SrFCl (P63/mmc)
functional: PBE+D3
calculated smallest direct gap: 5.610 eV

cubic ordered Sn0.25Si0.75C (P-43m, no. 215)
functional: DFT (PBEsol)
energy of formation: 0.07 eV per atom

rhombohedral Ni2Pt2Fe (R-3m, no. 166)
functional: MACE-MPA-0 (machine-learned potential)
elastic constant C44: 51.86 GPa
Poisson's ratio (Hill average): 0.363
longitudinal speed of sound in a polycrystal: 4.662 km/s
transverse speed of sound in a polycrystal: 2.164 km/s
elastic Debye temperature: 305.4 K

monoclinic ordered Ga0.75Al0.25As0.75Sb0.25 (Pm, no. 6), substitutional Cd on the Al site (Cd_Al), 1 in 4
functional: DFT (r2SCAN)
lattice constant a: 7.139 Å
lattice constant b: 4.116 Å
lattice constant c: 7.124 Å
mean distance from the doped site to its 4 nearest neighbours: 2.646 Å
change in volume per atom: 1.012 %

monoclinic Al2Cu3(001) (C2/m, no. 12), 8.5 Å film
functional: PBE+D3(BJ)
remark: doubtful: it includes the strain energy of another functional's geometry
surface energy: 2.13 J/m²

NaLiNb2O6 (R3), N substituting for O (3-fold site), 16.7% N
functional: mBJ
calculated gap between filled and empty levels: 1.578 eV

trigonal Co2Rh (P-3m1, no. 164)
functional: SevenNet-0 (machine-learned potential)
volume: 12.1 Å³ per atom

orthorhombic FeSe2
functional: DFT (PBE)
lattice constant a: 4.805 Å
lattice constant b: 5.781 Å
lattice constant c: 3.600 Å
observed: a = 4.8 Å (oP6, on the paper's own axes)

GaAs, (110) thin film, about 10 Å thick, with Sb for the outermost As
functional: DFT (PBEsol)
calculated band gap: 0.28 eV

KMg4AsO3 (P-6m2)
functional: DFT (PBE)
density: 2.636 g/cm³
mean distance to the nearest neighbour: 2.145 Å
lattice constant a: 6.585 Å
lattice constant c: 4.349 Å
mean distance from Mg to its 2 nearest neighbours: 1.951 Å

fcc Ti(111), 19.0 Å film
functional: vdW-DF-cx
density of states within about 0.2 eV of the Fermi level: 1.828 states/eV per atom

trigonal Zn2SrAs2 (P-3m1, no. 164)
functional: DFT (LDA)
calculated widest gap near the Fermi level: 0.252 eV
calculated gap between filled and empty levels: 0.252 eV

tetragonal SnPb3Te3S (P4/mmm, no. 123)
functional: PBEsol0
calculated band gap: 1.08 eV

tetragonal PbCaBa2O (P4/mmm, no. 123)
functional: DFT (LDA)
remark: doubtful: the cell and its end members may not have kept one structure
energy of mixing from Ba3PbO and Ca3PbO in the Pm-3m structure: 68.82 meV/atom

monoclinic VHfSe2Te2 (Pm, no. 6), two-dimensional structure, 1 layer
functional: PBE+D3(BJ)
remark: doubtful
work function: 5.08 eV

VO2(B) (C2/m, no. 12), (001) surface, 6.2 Å film
functional: r2SCAN+D3(BJ)-ATM
net moment: 0.33 μB per atom